{"compound": "C1 Ti1", "space_group": "Fm-3m", "system": "migration of the Pt interstitial", "method": "DFT (r2SCAN)", "Bader charge on Pt at the saddle point [e]": -0.24, "Pt magnetic moment at the saddle point [μ_B]": 0.0, "relaxation volume at the saddle point [Å3]": 28.2, "closest Pt-C contact in the saddle-point configuration [Å]": 1.86, "closest Pt-Ti contact in the saddle-point configuration [Å]": 2.23}
{"compound": "amorphous Al2O3 with 7.2 OH per nm²", "system": "reaction C5HF6O2* + H* → Hhfac at a full inhibitor layer of hexafluoroacetylacetone (enol) (bound by Hhfac + OH* → C5HO2F6* + H2O; 2.7 per nm²), 1.11 nm² cell", "method": "transition-state theory on r2SCAN+rVV10", "remark": "this method missed its lab check on layers' densities and losses; one patch of a glass that a learned potential made; the loss may only thin the layer; the slab has a lower form", "log10 of net reaction events per site per second at 150 °C, disregarding competing reactions": -4.3, "log10 of net reaction events per site per second at 250 °C, disregarding competing reactions": 0.2, "log10 of net reaction events per site per second at 350 °C, disregarding competing reactions": 3.1, "log10 of net reaction events per site per second at 450 °C, disregarding competing reactions": 5.1}
{"compound": "a-GaZnO (Ga:Zn = 2:1)", "system": "O atom (bonded to 2 Ga and 1 Zn; 3.95 Å from the defect) at interstitial H (charge +1; as a hydroxyl; nearest metals Zn at 2.2 Å, Zn at 2.4 Å, Zn at 2.5 Å, Ga at 2.7 Å and Zn at 2.9 Å)", "method": "LAK on r2SCAN geometries", "remark": "such values missed their lab check; a learned potential made the glass", "¹⁷O C_Q [MHz]": 5.31}
{"compound": "amorphous WO3 with 4.1 OH per nm² (a model of tungsten's native oxide), carrying the product of O-H* + MoO2Cl2 → O-MoO2Cl* + HCl", "system": "H2 adsorbed, 1.46 nm² cell", "method": "r2SCAN+rVV10", "remark": "not checked against measurements; one patch of a glass that a learned potential made; the precursor's own reaction is doubtful", "non-dissociative adsorption energy (negative if bound) [eV]": -0.03}
{"compound": "h-BN", "space_group": "P63/mmc", "system": "interstitial As", "method": "r2SCAN+rVV10 with HSE06 band edges", "remark": "a lower state may be missing; an unsure finite-size correction; the host's gap may be too narrow", "ε(+2/+1) − E_v [eV]": 0.64, "E_c − ε(+2/+1) [eV]": 4.88}
{"compound": "an isolated pair of neutral F and Ir atoms", "system": "lowest electronic state found, relative to the separate atoms", "method": "scalar-relativistic Hartree-Fock", "remark": "not checked against measurements", "pair potential V(r) at r = 0.5 Å [eV]": 1024.2, "pair potential V(r) at r = 0.6 Å [eV]": 552.0, "pair potential V(r) at r = 0.7 Å [eV]": 306.5}
{"compound": "scission of surface-bound CHCNC into surface-bound CHC and CN on Ru(10-15)", "method": "RPBE//rev-vdW-DF2", "remark": "not checked against measurements", "Δ_rE for separately adsorbed species [eV]": -1.85}
{"compound": "gas-phase reaction YBr2 → YBr + Br", "method": "a collision-limit estimate on CCSD(T)//PBE0-D3(BJ)", "remark": "not checked against measurements", "log10(k∞,max/s⁻¹) at 200 °C": -29.6, "log10(k∞,max/s⁻¹) at 300 °C": -21.8, "log10(k∞,max/s⁻¹) at 400 °C": -16.3}
{"compound": "zinc-blende ZnS(110), with one H2S for each top Zn, a third of them split into SH and H", "system": "surface S atom (bonded to H and Zn, and to Hf of the adsorbate; 0.3 Å below the adsorbate-free surface's top heavy atom; one of 2 alike) beside the adsorbed product of the step S-H* + HfCl4 → S-HfCl3* + HCl, 0.82 nm⁻² coverage", "method": "PBEsol ΔSCF on r2SCAN+rVV10 geometries", "remark": "its lab check passed, but had no case like this; the surface is metastable, as it has a lower form; the product may have lower forms", "S 2p3/2 core-level binding energy (CLBE, from the surface's pre-adsorption vacuum level, aligned to one measured peak) [eV]": 167.17, "S 2p3/2 binding energy shift relative to the substrate peak [eV]": 0.70}
{"compound": "In-Ga-Zn oxide (amorphous, 5:1:6 metal atomic ratio)", "system": "Zn atom (bonded to 4 O at 1.97 to 2.06 Å), pristine, quenched model 1", "method": "DFT (r2SCAN)", "remark": "such values missed their lab check; a learned potential made the glass", "⁶⁷Zn quadrupolar coupling constant C_Q [MHz]": 32.3, "electric field gradient asymmetry parameter": 0.43}
{"compound": "monoclinic HfO2", "space_group": "P2_1/c", "system": "substitutional Sn on the Hf site (Sn_Hf)", "method": "r2SCAN with HSE06 band edges", "zero-phonon line for hole capture in charge state -2 [eV]": 4.22, "reorganisation energy λ for hole capture by a centre of charge -2 [eV]": 0.98, "average phonon energy ⟨ħω⟩ for hole trapping at a defect of charge -2 [meV]": 65, "lower bound on the HR factor for hole capture at charge -2": 15.1, "classical nonradiative hole-trapping barrier (defect charge -2 before capture) [eV]": 2.68, "PL band width W(300 K) for hole capture by the -2 state [eV]": 0.64}
{"compound": "hydrogenated amorphous silicon carbide (SiC:H) with 42% H (modelled as Si40C44H60)", "system": "reaction Si-CH3 + HF → Si-F + CH4 of one molecule with one Si-CH3 bond, at one 1.88 Å bond picked as typical, with the attacked Si bonded to 1 H and 3 C, and the leaving C to 3 H and 1 Si at angles of 109°, 111° and 115° to the bond", "method": "r2SCAN+rVV10", "remark": "this method missed its lab check on reaction energies; the glass is a bond-switching model", "ΔG_r (byproduct removed to the gas phase, T = 25 °C, p_i = 1 bar for every gas) [eV]": -1.71, "ΔG_r (byproduct removed to the gas phase, T = 400 °C, p_i = 1 bar for every gas) [eV]": -1.69, "ΔG_r (byproduct removed to the gas phase, T = 900 °C, p_i = 1 bar for every gas) [eV]": -1.63}
{"compound": "O1 Zn1", "system": "defect pair of substitutional Si on the Zn site and a missing Zn atom (Si_Zn–v_Zn), charge +2, spin 1, about Cs symmetry, nucleus: Zn with 4 O at 1.94 to 2.00 Å, 2.0 Å from the atom with the most spin, mean of 2 alike, the lower in isotropic coupling's size of 2 such", "method": "PBEsol on HSE06 geometries", "⁶⁷Zn quadrupolar coupling constant C_Q [MHz]": 10.6, "spin density integrated over the atom's Voronoi cell [electrons]": 0.018}
{"compound": "loss of one Ru atom from Ru(NH3) to give NH3 in the gas phase", "method": "CCSD(T)//ωB97X-D3(BJ)", "remark": "not checked against measurements; a ground state's spin is unsure; an atom's spin-orbit lowering may be too small", "bond strength (BDE, 0 K) [eV]": 0.40}
{"compound": "bare Co(0001)", "system": "F atom (bonded to Mo, and to Co of the surface; one of 3 alike) of intact adsorbed MoF6, coverage 1.19 per nm²", "method": "RPBE ΔSCF on r2SCAN+rVV10 geometries", "remark": "its lab check passed, but had no case like this; at best metastable, as a reacted form is lower", "F 1s XPS peak position on a Fermi-referenced binding-energy scale calibrated with one measured line [eV]": 684.01}
{"compound": "In-Ga-Zn oxide (amorphous, 1:3:6 metal atomic ratio)", "system": "Zn atom (neighbours O at 1.88, 1.94 and 2.04 Å; nearest metal Ga at 3.00 Å; 1.89 Å from the defect) with the most spin in its sphere at an O vacancy (charge +1; the missing O was bonded to 4 Zn; nearest metals Zn at 1.9 Å, Zn at 2.0 Å, Zn at 2.3 Å, Zn at 2.5 Å and Zn at 2.6 Å)", "method": "LAK on r2SCAN geometries", "remark": "not checked against measurements; a learned potential made the glass; it may ionize in a larger cell; the isotropic part lacks core polarization; this form is never the stable one in HSE06", "A_iso(⁶⁷Zn) [MHz]": 167, "smallest-magnitude principal value of the ⁶⁷Zn hyperfine tensor [MHz]": 157, "⁶⁷Zn HFC tensor principal value of intermediate magnitude [MHz]": 163, "zinc-67 principal hyperfine parameter A of largest magnitude [MHz]": 181}
{"compound": "pristine (010) facet of Pnma NiSi (smallest lattice constant b)", "system": "Mg atom (bonded to 5 C, and to 2 Ni and Si of the surface) of intact adsorbed MgCp2, 0.89 nm⁻² coverage", "method": "PBEsol ΔSCF on r2SCAN+rVV10 geometries", "remark": "its lab check passed, but had no case like this; the thin slab distorts; the surface is metastable, as it has a lower form; partly dissociated, with a bond stretched by over 18%; its calibration, in a metal, may not carry over; at best metastable, as a reacted form is lower", "Mg 2p3/2 XPS peak position on a Fermi-referenced binding-energy scale calibrated with one measured line [eV]": 50.31}
{"compound": "rocksalt ScS", "system": "at the r2SCAN equilibrium geometry", "method": "DFT (r2SCAN)", "average carrier speed at the Fermi level [×10⁵ m/s]": 7.91}
{"compound": "wurtzite Al0.67Sc0.33N with Be on 2.08% of the cation sites and O on 2.08% of the anion sites", "system": "stress-free, one quasi-random Al31Sc16BeN47O cell, lowest unconstrained path found for polarization reversal in 48 formula units", "method": "HSE06 on r2SCAN+rVV10 geometries", "remark": "not checked against measurements", "ΔE_sw (switching barrier) [meV per formula unit]": 61.7}
{"compound": "O-doped wurtzite GaN with O on 12.5% of anion sites and charge-compensating vacancies on 4.17% of cation sites", "system": "fully relaxed Ga46N42O6 supercell", "method": "r2SCAN+rVV10", "remark": "not checked against measurements", "square of the thickness-mode electromechanical coupling factor k_t [%]": 1.9}
{"compound": "amorphous Si3N4 with 4.3 NH2 and 4.3 NH per nm²", "system": "reaction N-H* + HfCp(NMe2)3 → N-Hf(C5H5)(NMe2)2* + HNMe2 (HfCp(NMe2)3 = (cyclopentadienyl)tris(dimethylamido)hafnium) at a full inhibitor layer of benzenethiol (bound by PhSH + NH2* → C6H5S* + NH3; 3.4 per nm²), less one molecule per cell,, 1.16 nm² cell", "method": "ωB97M-V//r2SCAN+rVV10", "remark": "not checked against measurements; its edge-sharing tetrahedra may be unusually reactive; one patch of a glass that a learned potential made; the slab has a lower form", "TS energy relative to separated reactants [eV]": 0.67, "barrier height measured from the adsorbed state [eV]": 1.66, "ΔE_TS, inhibited minus uninhibited surface, each at its best site [eV]": 1.21, "energy of the adsorbed products relative to the separated reactants [eV]": 0.50, "ΔE_r for non-interacting reactants going to non-interacting products [eV]": 0.03}
{"compound": "2H-WSe2", "space_group": "P6_3/mmc", "system": "substitutional Cl on the Se site (Cl_Se), atoms exchanged with reservoirs of the pure elements", "method": "hybrid DFT (HSE06)", "remark": "not converged with the cell's size; not checked against measurements", "defect formation energy at the valence band maximum (q = 0) [eV]": 1.53}
{"compound": "H2O2-mediated oxidation of the SiGe model compound SiH2(GeH3)–H at the Si–H bond in water", "system": "3 additional explicit water molecules, 1 M etchant, stepwise oxidation", "method": "ωB97M-V/SMD//B3LYP-D4", "remark": "this method missed its lab check", "Gibbs free energy of activation ΔG‡ at 25 °C for the greatest climb from the reactants or any previously reached minimum [kJ mol⁻¹]": 140.3, "log10 of the Eyring rate constant per bond (s⁻¹) at 25 °C and 1 M etchant": -11.8, "log k_2 (Eyring, per bond, k_2 in M⁻¹ s⁻¹, 25 °C, infinite dilution)": -11.8}
{"compound": "As1 Ga1", "space_group": "F-43m", "system": "As recoil, struck atom bonded to 4 Ga, 144 atoms per cell, 0 K, momentum transfer along [0.17 -1 0.01], 48° off the direction to a bonded atom, Ga lying 4.4 Å downrange at a lateral offset of 1.6 Å", "method": "r2SCAN molecular dynamics", "remark": "not checked against measurements; from the kinematics of one head-on collision with a free atom", "threshold Xe ion energy for any lasting displacement damage [eV]": 16.2, "electron beam energy threshold for any lasting displacement damage [keV]": 375}
{"compound": "P1 Ta1", "space_group": "I4_1md", "system": "unsupported (001) film with a thickness of 0.57 nm, made, asymmetric slab of 4 atomic layers, Ta-terminated top surface, 300 K, transport along the higher-conductivity in-plane <100> direction", "method": "PBEsol on rescaled r2SCAN geometries", "remark": "not checked against measurements; functionals differ widely on its moments", "conductance per unit width in the ballistic limit [G₀/nm]": 5.42, "specific ballistic conductance G_b/A [×10¹⁵ S/m²]": 0.742, "ballistic conductance per unit area normalised by its bulk value": 14.6, "conductivity normalised by its bulk value at the same constant τ": 8.30, "percentage of ballistic conductance carried by majority-spin electrons [%]": 60}
{"compound": "Sc1 Si1", "space_group": "Cmcm", "system": "stoichiometric composition", "method": "r2SCAN + transition-state theory with r2SCAN vibrations", "remark": "this method missed its lab check on diffusion in compounds; a lower path may exist", "Arrhenius activation energy of the b-axis net-transport diffusion coefficient (not the tracer one) of Sc at 300 °C [eV]": 4.99, "log10 of the mass-transport (non-tracer) diffusion coefficient of Sc along the b axis in cm²/s at 100 °C": -66.7, "log10 of the mass-transport (non-tracer) diffusion coefficient of Sc along the b axis in cm²/s at 300 °C": -43.2, "log10 of the mass-transport (non-tracer) diffusion coefficient of Sc along the b axis in cm²/s at 400 °C": -36.7, "pre-exponential factor of the net-transport (non-tracer) diffusion coefficient of Sc along the b axis [cm²/s]": 5, "activation volume for net-transport (non-tracer) diffusion of Sc along the b axis [atomic volumes]": 1.45}
{"compound": "rutile polymorph of TiO2", "system": "(101) film, -3% epitaxial strain, P21/c structure", "method": "DFT (PBEsol)", "remark": "not checked against measurements", "energy of the strained cell relative to the stress-free cell [meV per formula unit]": 68.4, "mean in-plane stress σ_∥ (tension positive) [GPa]": -12.3}
{"compound": "pristine (111) facet of Cu", "system": "ordered monolayer of the thiol C10H5F17S (R-SH → RS* + ½ H2, R = 1H,1H,2H,2H-perfluorodecyl), grafting density 3.64 molecules/nm², 2 per simulation cell", "method": "r2SCAN+rVV10 on rev-vdW-DF2 geometries", "remark": "not checked against measurements", "bare-substrate work function [eV]": 4.93}
{"compound": "In-Ga-Zn oxide (amorphous, 4:2:3 metal atomic ratio)", "system": "Zn atom (bonded to 6 O; to 5 O without the defect; 3.64 Å from the defect) at an O vacancy (charge +2; the missing O was bonded to 2 In, 1 Ga and 1 Zn; nearest metals Ga at 2.0 Å, In at 2.1 Å, In at 2.5 Å, Zn at 2.6 Å and Zn at 3.2 Å)", "method": "HSE06 on r2SCAN geometries", "remark": "such values missed their lab check; a learned potential made the glass; the sign means little, as η is near 1", "⁶⁷Zn quadrupolar coupling constant C_Q [MHz]": -10.8}
{"compound": "tetragonal ZrO2 (P42/nmc)", "system": "epitaxially strained to the (101) plane of the polar phase at -1% biaxial strain, in its own lowest-energy orientation", "method": "r2SCAN+rVV10", "remark": "not checked against measurements", "shortest pseudocubic lattice parameter [Å]": 5.010, "intermediate axis length of the pseudocubic unit cell [Å]": 5.096, "long-axis lattice parameter of the pseudocubic cell [Å]": 5.209}
{"compound": "aqueous SiH3-Br + HF reaction (Si-Br cleavage)", "system": "associative attack at 1 molar etchant, with 3 more water molecules included explicitly", "method": "DLPNO-CCSD(T)/CBS//B3LYP-D4 plus ωB97M-V/SMD solvation", "remark": "this method missed its lab check", "Gibbs free energy of activation ΔG‡ at 25 °C for the greatest climb from the reactants or any previously reached minimum [kJ mol⁻¹]": 32.7, "log10 of the Eyring rate constant per bond (s⁻¹) at 25 °C and 1 M etchant": 7.1}
{"compound": "3C-SiC", "space_group": "F-43m", "system": "migration of the Sn interstitial, path: the lowest for long-range travel, charge +4", "method": "DFT (PBEsol)", "remark": "a rival form or path lies close; not checked against measurements", "pressure derivative of the migration barrier, dE_m/dP [Å3]": 1.9, "lowest slope of migration energy vs. tensile biaxial strain in the (001) plane among hop orientations [meV/%]": -148, "maximum ∂E_m/∂ε_biax over orientations, (001) plane, tensile strain positive [meV/%]": 23, "minimum strain derivative of the migration barrier over orientations, uniaxial stress along [110] (tensile strain positive) [meV/%]": -169, "maximum strain derivative of the migration barrier over orientations, uniaxial stress along [110] (tensile strain positive) [meV/%]": 78}